Formula  Symmetry  Case  Functional  Remark  Result
bare Mo(110)  -  Cr atom (bonded to 6 C) of intact adsorbed Cr(CO)6, coverage 0.89 per nm²  RPBE ΔSCF on r2SCAN+rVV10 geometries  not checked against measurements; less sure for a transition metal in a compound  XPS chemical shift of Cr 2p3/2 vs. Cr bonded to 6 C in Cr(CO)<sub>6</sub>(g) (adsorbate-free surface work function added) -2.75 eV
beta-Ga<sub>2</sub>O<sub>3</sub>  C2/m  nitrogen–vacancy complex (N<sub>O</sub>–V<sub>Ga</sub>), Ga site with 4 O neighbours at a mean 1.84 Å and O site with 3 Ga neighbours at a mean 1.87 Å, magnetic moment 1 μ_B at q = -1 and 0 μ_B at q = -2, metastable configuration at q = -1  DD-r2SCAN  one charge is never the lowest (negative U); the host also self-traps holes; such values missed their lab check  vertical emission energy for radiative hole capture at charge state -2 1.40 eV; vertical optical transition energy for hole ionization at q = -1 4.92 eV